Calculated properties

monoclinic LaRhSi2 (P2_1/m, no. 11), (010) surface, 8.2 Å thick film
functional: PBEsol
density of states within about 0.2 eV of the Fermi energy: 0.631 states/eV per atom